Formula & Space group & Case & Theory & Remark & Result \\
\hline
LuGaYN$_3$ & Imm2 & - & PET-OMat-S (machine-learned potential) & - & average volume per atom 12.8 Å³/atom \\
Cd$_2$ZnSSe$_2$ & I$\bar{4}$m2 & - & r2SCAN & - & hole effective mass m$_h$* harmonically averaged over directions 0.284 m_e \\
Sr$_2$AgO$_6$I & Fm$\bar{3}$m & - & MACE-MPA-0 (machine-learned potential) & - & compression modulus 92 GPa \\
SnGe$_3$O$_8$ & C2/m & - & PBE & - & hole effective mass m$_h$* harmonically averaged over directions 1.417 m_e \\
GeS & - & sheet, using the GeSe cell parameters & optB88-vdW & - & IP 5.45 eV \\
WMoGeSi$_3$ & P4mm & -1% (001) biaxial strain & r2SCAN & - & lattice parameter a 3.205 Å; cell parameter along the c axis 7.940 Å; crystal density 8.890 g/cm³; average nearest-neighbor distance 2.596 Å; shortest Si nearest-neighbour distance 2.567 Å; longest center-to-vertex distance in the Si coordination polyhedron 2.776 Å \\
CoNi$_3$B$_2$ & Fmm2 & +1.5% (001) biaxial strain & PBEsol & - & average DOS within approximately ±0.2 eV of the Fermi level 0.712 states/eV per atom; spin polarization ratio near the Fermi energy -15.77 %; largest local magnetic moment (spin contribution) 0.771 Bohr magnetons \\
zinc blende SiGe & - & - & PBE & - & shear modulus (VRH average) 56.19 GPa; VRH-averaged elastic modulus E 134.4 GPa; E − E(P$\bar{3}$m1) -0.59 meV per atom; ν$_{VRH}$ 0.196; Vickers hardness H$_V$ from an empirical formula 8.485 GPa \\
epsilon-FeSi & - & under biaxial strain of +2% in the (111) plane, other dimensions fixed & LDA & - & strain energy per atom 15.07 meV per atom; mean in-plane normal stress in the tension-positive convention 10.95 GPa \\
Sc$_4$InGaN$_6$ & Pm & - & LDA & doubtful: it includes the strain energy of another functional's geometry & ΔH$_f$ -1.79 eV per atom \\
Fe$_4$Co$_3$Ni & P4/mmm & - & EAM (force field) & - & lowest Γ-point phonon frequency excluding acoustic modes (imaginary reported as negative) 78.08 1/cm \\
Cd4Se3S & Pm-3m & on the lattice of Sn4Se3S & LDA & - & calculated bandgap 0.00 eV \\